fluorite-type strontium chloride [Fm3̄m], -0.8% uniaxial strain along [110] by PBEsol+D3(BJ) (remark: without LO-TO splitting) -> highest zone-center phonon 193 cm-1
SrMgPO₄F [C2/c] by GGA-PBEsol -> formation energy -3.03 eV/atom
MgAg₂SnS₄ [P4̄2m] by PET-OMat-S (machine-learned potential) -> formation energy -0.54 eV/atom
ordered Mg₀.₅Zn₀.₅Pd [Cmmm] by GGA-PBEsol -> resistivity at 300 K 4.2 μΩ cm
La₂ZrScGe₂ [Immm] by PET-OMat-S (machine-learned potential) -> lowest optical phonon at the zone centre (negative if imaginary) 69.62 cm⁻¹
Mg3ZnO4 [Pmmm], at 8 GPa by r²SCAN -> lattice constant a 2.943 Å, lattice constant b 4.156 Å, lattice constant c 5.880 Å, density 4.670 g/cm³, mean distance to the nearest neighbour 2.069 Å, shortest distance from Mg to its first shell of neighbours 2.052 Å
Al₂BP₃ [I4̄m2], +4.5% shear strain between [001] and [110] by HSE -> calculated band gap 1.54 eV
NaAlSnTe2Se2 [C2] by PET-OMat-S (machine-learned potential) -> formation energy -0.60 eV/atom
ordered Ga₀.₄Al₀.₂In₀.₄N [R3m] by HSE -> calculated band gap 1.50 eV
Al₂B₃N₄As [Imm2] by PET-OMAD-S (machine-learned potential) -> formation energy -0.72 eV/atom
manganese disilicide [I4/mcm] by r²SCAN -> calculated band gap 0.00 eV
KTl₂AlF₆ [Fm3̄m] by GGA-PBEsol -> hole mass (harmonic mean over directions) 1.114 m_e
ordered W₀.₅Mo₀.₅S₂ [P6̄m2] by PET-OMAD-S+D3(BJ) (machine-learned potential) -> volume 16.4 Å³/atom
Sr2AgMg [Amm2], on the lattice of Sr2AgZn by GGA-PBEsol -> electron-phonon coupling constant λ 0.214, electrons' mean free path at 300 K 10.97 nm
Cu₂HgBr₂ClI [P1] by GFN1-xTB (tight binding) -> transverse speed of sound in a polycrystal 1.271 km/s, elastic Debye temperature 137.2 K
Cs₂NaZnF₆ [Fm3̄m] by rMS-RPBEl -> formation energy -2.22 eV/atom